## ZnGa$_{3}$SnN$_{5}$ (P2$_{1}$)
DFT-r2SCAN results
shear modulus: 94 GPa
Young's modulus: 239 GPa

## Bi$_{6}$CdTe$_{4}$ (R$\bar{3}$m)
r²SCAN+rVV10 results
shear modulus: 17 GPa
Young's modulus: 43 GPa

## NbW$_{5}$B$_{3}$ (Ima2)
r²SCAN+rVV10 results
shear modulus: 182 GPa
Young's modulus: 460 GPa

## Ba4SrCo2N4 (P21/c)
DFT-r2SCAN results
shear modulus: 19 GPa
Young's modulus: 50 GPa

## Hf$_{2}$TaO$_{2}$N$_{3}$ (Cmcm)
DFT-r2SCAN results
shear modulus: 92 GPa
Young's modulus: 242 GPa

## hcp Re (P63/mmc)
DFT-r2SCAN results
shear modulus: 182 GPa
Young's modulus: 472 GPa
measured: shear modulus 180.44 GPa (hcp (A3)), Young's modulus 470 GPa (hcp, 298 K)

## Cs3SrBiZrTe3 (P21)
DFT-r2SCAN results
shear modulus: 5 GPa
Young's modulus: 14 GPa

## CdSeS (P2$_{1}$3)
r²SCAN+rVV10 results
shear modulus: 25 GPa
Young's modulus: 66 GPa

## Mg3As2 (Fdd2)
r²SCAN+rVV10 results
shear modulus: 32 GPa
Young's modulus: 80 GPa

## HgNiMn$_{2}$O$_{6}$ (C2/m)
r²SCAN+U results
shear modulus: 31 GPa
Young's modulus: 82 GPa

## Ta2O3F3 (C2/c)
DFT-r2SCAN results
shear modulus: 68 GPa
Young's modulus: 180 GPa

## SnGeSiO$_{6}$ (P312)
DFT-r2SCAN results
shear modulus: 144 GPa
Young's modulus: 363 GPa

## Rh$_{4}$PbBi$_{3}$ (P$\bar{6}$m2)
DFT-PBEsol results
shear modulus: 47 GPa
Young's modulus: 125 GPa

## IrPSe (Pca2$_{1}$)
r²SCAN+rVV10 results
shear modulus: 124 GPa
Young's modulus: 306 GPa

## Zr$_{3}$Ru$_{5}$SiSb$_{2}$ (P3m1)
DFT-r2SCAN results
shear modulus: 96 GPa
Young's modulus: 248 GPa

## Zr$_{2}$TaNb$_{6}$Pb (P4/mmm)
DFT-PBEsol results
shear modulus: 22 GPa
Young's modulus: 62 GPa